Se2S7 [P3121] | HSE06 | calculated smallest direct band-gap energy E_g,dir 2.85 eV
Zn₂Be₂SeS₃ [Pmn2₁, no. 31] | HSE06 | calculated smallest direct band-gap energy E_g,dir 4.21 eV